DFT results

r2SCAN gives LiPt4In4 (R-3m) a magnetization M of 0.00 μB per atom.
the Bethe-Salpeter equation (on r2SCAN's bands, from G0W0's gap) gives trigonal Ta₄HgMg₇O₁₈ (P3, #143) a calculated lowest dipole-allowed excitonic transition energy (using the G_0W_0 gap) of 4.23 eV.
r2SCAN+rVV10 predicts that tetragonal PtRb₂I₆ (I4/m, #87) (temperature: 300) has a four-phonon contribution to the total scattering rate of heat-carrying phonons at room temperature (BTE, r2SCAN) of 23 % and a κ-weighted median phonon MFP (r2SCAN, BTE, 300 K) of 5.6 nm.
PBE gives cubic Be₂IrRu (Fm-3m, #225) a mass per unit volume of 11.89 g/cc, an energy above the convex hull of competing phases of 31 meV per atom, a cohesive energy per atom of 5.75 eV per atom and a density of states at the Fermi energy of 0.76 per eV per atom.
r2SCAN gives orthorhombic SnBaS₃ (Pnma, #62) a V/N of 24.9 Å³/atom.
r2SCAN predicts that cubic MnMo₇ (Im-3m, #229) has a magnetization M of 0.29 μB per atom.
r2SCAN predicts that orthorhombic NbLiK₂O₄ (Pca2₁, #29) has a magnetization M of 0.00 μB per atom.
HSE06+D3 predicts that tetragonal GaHF₂ (P4/nmm, #129) has a ΔHf of -1.74 eV per atom.
r2SCAN, of the electrons alone, at long wavelengths predicts that MgSiO₃ orthopyroxene has a n of 1.654 and a n_max − n_min of 0.008. In experiments on it, the refractive index is 1.659 (enstatite, at 589 nm, mean index) and the size of the birefringence is 0.01 (enstatite, at 589 nm).
r2SCAN+rVV10 gives vacancy-ordered double perovskite Cs2TeCl6 (Fm-3m) a dn_avg/dP of 56.59 10⁻³ per GPa, a maximum stress-optic constant C of 20.93 per TPa, a largest longitudinal-mode acousto-optic figure of merit of 63.42 10⁻¹⁵ s³/kg and a highest value of the Brillouin figure n⁷p²/(ρv) of 590 10⁻⁹ m² s/kg.
r2SCAN gives hexagonal Zn₃Hg (P6₃/mmc, #194) a lowest intraband plasma frequency over all polarization directions of 7.98 eV, a free-carrier plasma frequency along the direction where it is highest of 8.40 eV, a Fermi velocity (RMS average) of 14.72 10⁵ m/s, a ρ0λ of 11.1 10⁻¹⁶ Ω m², a resistivity times electron mean free path along the axis where the product is smallest of 10.6 10⁻¹⁶ Ω m² and a ρλ along the worst axis of 12.2 10⁻¹⁶ Ω m².
r2SCAN, averaged at 300 K predicts that orthorhombic Li₂TlO₂H (Amm2, #38) has an average hole effective mass of 0.95 m_e.
r2SCAN+rVV10, averaged at 300 K gives rhombohedral Zr₂N₂ICl (R-3m, #166) an average hole effective mass of 0.74 m_e.
r2SCAN predicts that tetragonal Pd₂SrGe₂ (I4/mmm, #139) has a r2SCAN plasma frequency of 5.43 eV, a r2SCAN square-wire resistivity ρ (w = 8 nm, T = 300 K) of 35.5 μΩ·cm, a Ziman resistivity ρe-ph at T = 77 K (r²SCAN) of 6.38 μΩ·cm, a temperature coefficient of resistivity (TCR) due to electron-phonon scattering at room temperature, calculated with r2SCAN of 0.345 % per K, a Drude mean free time of electrons at room temperature from the r2SCAN functional of 5.4 fs and a ratio of the largest to the smallest principal resistivity of 1.40.
HSE06 predicts that rhombohedral WTiNa₂O₆ (R3, #146) has a ΔHf of -2.45 eV per atom.
a learned potential, which relaxed it where DFT didn't predicts that tetragonal BiPbRh₄Y₂ (P4/mmm, #123) has a MLIP-relaxed volume of 18.37 Å³/atom, a MLFF formation energy at the MLFF-optimized geometry of -0.619 eV per atom and an energy relative to competing phases after MLIP-only relaxation of 9 meV per atom.